DFT results

| crystal | space group | case | theory | remark | result |
|---|---|---|---|---|---|
| Ag2NaCl3 | I4/mmm | (001) surface, 16.4 Å film | r2SCAN+rVV10 | - | calculated lowest direct bandgap 3.193 eV |
| Ag4ScY | Cmmm | (100) surface, 10.2 Å film | MACE-MPA-0 (machine-learned potential) | - | surface energy γ 0.91 J m⁻² |
| In4Ga4As5Sb3 | Amm2 | - | hybrid DFT (HSE06) | - | calculated largest gap near E_F 0.262 eV; calculated energy separation between the highest filled and lowest empty states 0.262 eV |
| AlGa5N3Sb3 | Cm | (010) surface, 16.7 Å film | DFT (PBEsol) | - | E_vac − E_VBM 4.65 eV |
| Hf2AlB6 | P6/mmm | - | optB88-vdW | - | calculated electronic band gap 0.00 eV |
| AgScGe | P-6m2 | (11-20) surface, 8.6 Å film | PET-OMAD-S (machine-learned potential) | - | surface energy γ 1.34 J m⁻² |
| Cu2Mg2Ca | - | thin film exposing the (010) face, about 9 Å thick (on the ordered crystal's own axes) | hybrid DFT (HSE06) | - | calculated electronic band gap 0.00 eV |
| AgPt5 | P4/mmm | (110) surface, 9.8 Å film | DFT (r2SCAN) | - | WF 5.46 eV |
| Ru5CoAl6 | P4/mmm | neutral Ru vacancy (site 3 of 3), 24-atom cell | HISS | - | electronic DOS in a window of about ±0.4 eV centered on the Fermi energy 0.393 states/eV per atom |
| B5P2AsSb2 | R3m | (11-20) surface, 5.2 Å film | DFT (r2SCAN) | - | WF 5.38 eV |
| rhombohedral BiFeO3 | R3c | Ta substituting for Bi, 1 in 8 | HISS | doubtful: the cell isn't fully relaxed | calculated largest gap near E_F 2.025 eV; calculated energy separation between the highest filled and lowest empty states 0.090 eV; cell spin magnetic moment 2 μB; maximum spin magnetic moment on a single atom 4.129 μB |
| Hf3Fe2Si4 | C2/m | (010) surface, 5.8 Å film | DFT (PBEsol) | - | WF 4.55 eV |
| Hg2Cd2SeTe3 | Pmm2 | Au_Hg defect, 1 in 8 | DFT (LDA) | - | calculated energy separation between the highest filled and lowest empty states 0.000 eV |
| AlZnZr2 | I4/mmm | (100) surface, 10.7 Å film | r2SCAN+SOC | - | surface energy γ 1.66 J m⁻² |
| AuAsTe | C2/m | - | hybrid DFT (HSE06) | - | electronic DOS in a window of about ±0.2 eV centered on the Fermi energy 0.190 states/eV per atom |
| ZrPt2S6 | C2/m | sheet, 1 layer | r2SCAN+D3(BJ)+SOC | - | calculated lowest direct bandgap 1.589 eV |